r2SCAN meta-GGA gives HfZnGe (P4/nmm) a d_NN(Zn–Ge) of 2.65 Å and a d_NN(Hf–Ge) of 2.71 Å. r2SCAN meta-GGA predicts that HoPt2In (P63/mmc) has a d_NN(Pt–In) of 2.74 Å and a d_NN(Ho–Pt) of 2.98 Å.